First-principles data

When RhCo (1 0 1) (P4/mmm) (thickness t = 10.5 Å) is calculated with r²SCAN, the γ_surf is 2.06 J/m2.
We ran N12 on AgSnBi (11-20) (R-3m) (thickness t = 9.0 Å) (remark: doubtful: it includes the strain energy of another functional's geometry) and found that its γ_surf is 0.42 J/m2.
We ran r²SCAN on Au3In4Bi3 (11-20) (P3m1) (thickness t = 6.7 Å) and found that its γ_surf is 0.38 J/m2.
When TaW2Mo (0 1 0) (Imm2) (thickness t = 4.5 Å) is calculated with r²SCAN, the γ_surf is 3.18 J/m2.
We ran r²SCAN on FeSi (1 1 0) (Pm-3m) (thickness t = 5.8 Å) and found that its γ_surf is 2.04 J/m2.
We ran r²SCAN on HfTe2Cl2 (1 1 0) (C2/m) (thickness t = 10.7 Å) (remark: doubtful: it includes the strain energy of another functional's geometry) and found that its γ_surf is 0.05 J/m2.
When MgScHfFe (1 1 0) (P4mm) (thickness t = 4.3 Å) is calculated with r²SCAN+rVV10, the γ_surf is 1.55 J/m2.
We ran rMS-RPBEl on ZrTiN (0 1 0) (C2/m) (thickness t = 9.5 Å) (remark: doubtful: it includes the strain energy of another functional's geometry) and found that its γ_surf is 2.15 J/m2.
When Sr2Pb (0 0 1) (Pnma) (thickness t = 5.0 Å) is calculated with r²SCAN+SOC (remark: doubtful: it includes the strain energy of another functional's geometry), the γ_surf is 0.44 J/m2.
We ran MACE-MPA-0 (machine-learned potential) on ordered Cd0.8Hg0.2O (1 0 0) (C2/m) (thickness t = 14.4 Å) and found that its γ_surf is 1.11 J/m2.
When V3Rh2 (1 1 0) (I4/mmm) (thickness t = 8.3 Å) is calculated with PBEsol, the γ_surf is 2.70 J/m2.
When ZnVO3 (0 0 1) (P-1) (thickness t = 19.9 Å) is calculated with PBEsol, the γ_surf is 0.48 J/m2.
When ZrNb4Mn5 (1 0 1) (P4/mmm) (thickness t = 6.0 Å) is calculated with HSE12s (remark: doubtful: it includes the strain energy of another functional's geometry), the γ_surf is 0.17 J/m2.
When the (010) surface of Cd3ZnS2Se2 (Amm2) (5.3 Å film) is calculated with HSE06 (remark: doubtful: it includes the strain energy of another functional's geometry), the γ_surf is 0.42 J/m2.
When the (110) surface of MgZrCo2 (Fm-3m) (6.5 Å film) is calculated with HSEsol+SOC (remark: doubtful: it includes the strain energy of another functional's geometry), the γ_surf is 2.44 J/m2.
We ran PBEsol on the (110) surface of ScTi2Sb (Cmcm) (7.8 Å film) and found that its γ_surf is 1.96 J/m2.